{"formula": "cubic Ta₃Zn₂N", "sg": "P4₁32", "case": "(001) surface plane, 5.2 Å film", "xc": "PBEsol", "surface energy [J/m2]": 2.93}
{"formula": "Mg3ZnAl3", "sg": "P63/m", "case": "(0001) surface, 11.7 Å film", "xc": "PET-MAD-S 1.6 (machine-learned potential)", "surface energy [J/m2]": 0.68}